First-principles data

Formula	Symmetry	Case	Functional	Remark	Result
gas-phase reaction MoCpMe(CO)3 + H2 → MoCpH(CO)3 + CH4	-	-	transition-state theory on PBE0-D3(BJ)	not checked against measurements; oxidative addition wasn't searched	base-10 logarithm of the per-molecule reaction rate in s⁻¹ at 200 °C and p(co-reactant) = 100 Pa -15.7; base-10 logarithm of the per-molecule reaction rate in s⁻¹ at 300 °C and p(co-reactant) = 100 Pa -12.2; base-10 logarithm of the per-molecule reaction rate in s⁻¹ at 400 °C and p(co-reactant) = 100 Pa -9.6
ordered Hf0.5Zr0.5O2	P-1	Pb_Zr defect, alloy with an ordered atomic arrangement	r2SCAN meta-GGA	this charge state isn't settled	dNN(Pb–O) at q = +2 2.10 Å; Δr(Pb) from the lattice site, q = +2 0.21 Å; dNN(Pb–O) at q = +1 2.12 Å; Δr(Pb) from the lattice site, q = +1 0.11 Å
a-InGaZnO (In:Ga:Zn = 5:1:3)	-	mean spectrum of 8 random O atoms, defect-free, melt-quenched sample 1, broadened by 1 eV, energy scale aligned to the experimental peak of ZnO	r2SCAN with a full core hole	such values missed their lab check; a learned potential made the glass	X-ray absorption onset E_onset at the O K edge (0.25 Mb criterion) 531.65 eV; intensity-weighted mean energy of the O K-edge absorption (528–548 eV) 538.25 eV; energy of the 1st of 2 peaks in the oxygen K-edge X-ray absorption spectrum 533.7 eV; position of the 2nd of 2 oxygen K-edge absorption peaks 537.2 eV
interface-adjacent O vacancy for o-Hf0.5Zr0.5O2(100) on a-Al2O3	-	0.0 Å into the amorphous Al2O3 from interface 1, total charge 0, reaction: among the atoms of the O vacancy + H2, a step that breaks Al-H and Al-H and forms Zr-H and Hf-H	HISS	one path at one site in one model; not checked against measurements	initial-state energy relative to the isolated neutral site and gas-phase H2 -1.40 eV
gaseous NClBr⁻	-	triplet, in loosely held pieces, anion of: bromochloronitrogen	ωB97X-D3(BJ)	-	zero-point vibrational energy 0.073 eV
Ca/Si co-substituted wurtzite GaN with cation-site fractions of 8.33% Ca and 8.33% Si	-	relaxed lattice parameters and positions (zero stress), one Ga40Ca4Si4N48 SQS, no configurational averaging	HSE06 hybrid DFT	not checked against measurements	static relative permittivity εr normal to c at constant strain 9.80; c-axis static dielectric constant, strain-clamped 10.72
Al adatom on the CsCl-type RhAl(211) surface with mixed Al/Rh termination	-	unreconstructed	PBEsol + transition-state theory with r2SCAN vibrations	the same calculation in r2SCAN missed its lab check on pure metals' adatoms; this ideal face wouldn't be stable in equilibrium	log10 of the defect diffusivity along [01-1] in cm²/s at 300 °C -14.3
anatase polymorph of TiO2 with substitution of 1 Ti by Bi and 1 O by F in every 8 formula units	-	T = 0 K, single domain, strain fixed at the zero-stress geometry, most favorable configuration found, SG Cm, ideal anatase cell axes, a ≤ b	r2SCAN+rVV10 with PBEsol's Born charges and ε∞	this method missed its lab check; a very soft mode makes the permittivity uncertain along one axis; functionals give different space groups; the cell is polar, so this may be a frozen ferroelectric's response	lowest principal static dielectric constant 27.5; middle principal value of the diagonalised static permittivity tensor 38.7; maximum principal static relative permittivity 196